crystal & case & method & remark & energy gain per atom on clustering of isolated adatoms (positive if clustering is favourable) [eV] & detachment energy of one atom to an isolated adatom [eV] \\
\hline
Ta_2/ML-MoTe$_2$ (ML = monolayer) & lowest form found, unreacted with the surface & r2SCAN+rVV10 & this method missed its lab check; rests on an intact structure that is metastable against reacting with the surface; the program warned about an electronic state & 1.09 & 2.18 \\